With r2SCAN, we obtain for La8Ru3Pt2 (space group P-1, #2) a density of states within about 0.4 eV of the Fermi energy of 0.672 states/eV per atom.
With MS1, we obtain for ScInTe2 (space group R3m, #160) a density of states within about 0.4 eV of the Fermi energy of 0.222 states/eV per atom.
With PBEsol, we obtain for Fe substituting for Al (Fe_Al) in sodalite-type Ca4Al6O13 (1-in-12 replacement) a total spin moment m_s of the cell of 5 μ_B and a max. atomic spin moment m_s of 3.683 μ_B.
With PBEsol, we obtain for NiAg2Cu4 (11-20) (space group R3m, #160) (5.3 Å thick film) a density of states within about 0.2 eV of the Fermi energy of 0.574 states/eV per atom, a spin polarization P close to the Fermi level of -32.46 % and a max. atomic spin moment m_s of 0.407 μ_B.
With PBEsol, we obtain for a neutral vacancy on the Ge sublattice (V_Ge) (4-fold site) in NiNbGe2 (space group P4/nmm, #129) (32-atom host supercell) (remark: doubtful) a total spin moment m_s of the cell of 0.000 μ_B.
Calculations on Cl substituting for O (Cl_O) in Y3O (space group R-3c, #167) (1-in-8 replacement) with WC yield a density of states within about 0.4 eV of the Fermi energy of 1.102 states/eV per atom.
Calculations on a neutral vacancy on the In sublattice (V_In) in InCrFBr2 (space group P4/mmm, #123) (30-atom host supercell) with r2SCAN yield a mean outward displacement of first-shell atoms from the defect site of -0.010 Å and a maximum displacement of a host atom from its unrelaxed position of 0.208 Å.
With PBEsol, we obtain for HfCu4Zn4 (space group I4/mmm, #139) a volume per atom of 13.6 Å³ per atom.
Calculations on an isolated sheet of CdAt2 (space group R-3m, #166) (layer count 1) with r²SCAN+D3(BJ) yield a conduction band minimum below the vacuum level of 3.68 eV.
With r²SCAN+D4, we obtain for In2Al3P2As3 (space group C2, #5) a computed max. energy gap near E_F of 1.804 eV and a computed electronic gap between occupied and empty levels of 1.804 eV.
Calculations on Cu6Zn (10-11) (space group R-3, #148) (4.2 Å thick film) with r²SCAN+D3(BJ) yield a surface energy γ of 2.34 J/m2.
With PBEsol, we obtain for BaSr2O3 (100) (space group Immm, #71) (9.2 Å thick film) a surface energy γ of 1.11 J/m2.
Calculations on SrBiO3 (space group R-3, #148) with PBEsol yield a computed band gap of 0.53 eV.
With HSE06, we obtain for Ti2Mo2Se7Te (space group Pm, #6) (remark: doubtful: it includes the strain energy of another functional's geometry) an E_f of -0.76 eV per atom.
Calculations on K3Ba6Bi2SbO3 (space group C2/m, #12) with SevenNet-l3i5 (machine-learned potential) yield an E_f of -1.44 eV per atom.
Calculations on a neutral Ga-on-B antisite (Ga_B) in a sheet of GaBNP (32-atom host supercell) with HISS yield a computed max. energy gap near E_F of 2.543 eV and a computed electronic gap between occupied and empty levels of 2.543 eV.
Calculations on a (110) thin film of CrMnIrSi (~8 Å thick, outermost Cr replaced by Nb) with PBEsol+DMFT yield a computed band gap of 0.00 eV.
Calculations on FrGaS2 (001) (space group C2/c, #15) (10.9 Å thick film) with HSE06 yield a computed band gap of 3.65 eV.
Calculations on a neutral In-on-Al antisite (In_Al) in In3AlP2Sb2 (space group Fmm2, #42) (32-atom simulation cell, with respect to the elemental phases) with r²SCAN+rVV10 yield an E_f of 0.45 eV.
Calculations on Hf substituting for Pt (Hf_Pt) in Pt2Si (space group I4/mmm, #139) (1-in-16 replacement) with HSE06 (remark: doubtful) yield a substitution energy E_sub of 1.21 eV.
With HSEsol+SOC, we obtain for LaCoBN (100) (space group P4/nmm, #129) (9.2 Å thick film) a density of states within about 0.2 eV of the Fermi energy of 0.212 states/eV per atom.
With HISS, we obtain for a (010) film of Bi2InSbTe6 (about 10 Å thick (on the ordered crystal's own axes), with V for the outermost Sb) (remark: doubtful: this k-mesh is coarse for a metal) a WF of 4.48 eV.
Calculations on Rh2Cd5 (space group Pbam, #55) with r2SCAN yield a density of states within about 0.4 eV of the Fermi energy of 0.373 states/eV per atom.
Calculations on Ba2InO3F (100) (space group P4/nmm, #129) (8.3 Å thick film) with r2SCAN yield an IP of 4.35 eV.